First-principles data

crystal  space group  case  functional  lowest optical phonon at the zone centre (negative if imaginary) [cm⁻¹]
hexagonal hafnium diboride  -  under uniaxial strain of -3% in the [112̄0] direction  rev-vdW-DF2  430.5
MoNiGa  Imma  -  PET-OMat-S (machine-learned potential)  85.26